Compound; System; Theory; Remark; Result
c-indium oxide; In-site Si neighboring O-site N (Si_In–N_O), charge 0, C1 symmetry, local vibrational mode: the 5th highest of 7 found about its light atoms; r²SCAN; "its lab check passed, but had no case like this; the structure may be metastable in r2SCAN"; "isotope shift of the harmonic wavenumber (¹⁵N in place of ¹⁴N at the defect's N) -0.6 cm-1; isotope shift of the harmonic wavenumber (³⁰Si in place of ²⁸Si at the defect's Si) -3.9 cm-1"
Co(CH2CHCH2)(CO)3(ads) on (Al,Co)-terminated CoAl(110) with CH3(ads) already present at 6.3 nm⁻²; in-plane cell area 1.6 nm²; RPBE//rev-vdW-DF2; "the same calculation in rev-vdW-DF2 missed its lab check on clean surfaces; the program warned about an electronic state; it binds differently on the clean surface"; change in adsorption energy from the clean surface (positive if weaker) -0.17 eV